Simulation summary

At the HISS level, the (100) surface of HfCoSi (P4/nmm) (11.1 Å film) shows a density of states within about 0.2 eV of the Fermi level of 0.288 states/eV per atom. At the WC level, AlCaF<sub>6</sub> (Fm-3m) shows a density of states within about 0.2 eV of the Fermi level of 1.407 states/eV per atom. At the DFT-r2SCAN level, Ir<sub>3</sub>Hf<sub>2</sub>Mg(101) surface (P4/mmm) (thickness t = 12.0 Å) shows a density of states within about 0.2 eV of the Fermi level of 0.409 states/eV per atom. At the DFT-HSE06 level, SnIn<sub>2</sub>Au<sub>6</sub> (C2/m) shows a density of states within about 0.2 eV of the Fermi level of 0.254 states/eV per atom. According to DFT-r2SCAN, CuTiHf(100) surface (P4/nmm) (thickness t = 7.6 Å) has a density of states within about 0.2 eV of the Fermi level of 0.967 states/eV per atom. At the DFT-HSE06 level, WNb(111) surface (Fd-3m) (thickness t = 7.4 Å) shows a density of states within about 0.2 eV of the Fermi level of 0.848 states/eV per atom. At the DFT-r2SCAN level, Ti<sub>2</sub>Zr<sub>3</sub>N<sub>5</sub>(010) surface (Immm) (thickness t = 6.7 Å) (remark: doubtful) shows a density of states within about 0.2 eV of the Fermi level of 0.435 states/eV per atom. According to DFT-HSE06, L10 CuAu(101) surface (P4/mmm) (thickness t = 11.1 Å) has a density of states within about 0.2 eV of the Fermi level of 0.225 states/eV per atom. At the MS1 level, Zr<sub>4</sub>Hf<sub>2</sub>Sc (R-3m) shows a density of states within about 0.2 eV of the Fermi level of 0.939 states/eV per atom. At the BEEF-vdW level, AlCuNb(100) surface (I4mm) (thickness t = 4.3 Å) shows a density of states within about 0.2 eV of the Fermi level of 0.543 states/eV per atom. According to r2SCAN+SOC, Al<sub>2</sub>MoTi(100) surface (Imm2) (thickness t = 12.2 Å) has a density of states within about 0.2 eV of the Fermi level of 0.707 states/eV per atom. At the DFT-PBEsol level, the (110) surface of Ni2CuAl (Pmmm) (4.1 Å film) shows a density of states within about 0.2 eV of the Fermi level of 0.665 states/eV per atom.